Computed values

MoOF4 + Zn → MoOF3 + ZnF reaction with all species adsorbed on Mo(110) by rev-vdW-DF2 (remark: this method missed its lab check; only an estimate, as no saddle converged; further bonds break past the saddle) -> activation barrier from the separately adsorbed reactants 0.53 eV
H2O + Cl → HCl + OH reaction with all species adsorbed on Ru(0001) by r2SCAN+rVV10//rev-vdW-DF2 (remark: the same calculation in rev-vdW-DF2 missed its lab check; only an estimate, as no saddle converged; the top lies below the separated reactants or products) -> activation barrier from the separately adsorbed reactants 1.54 eV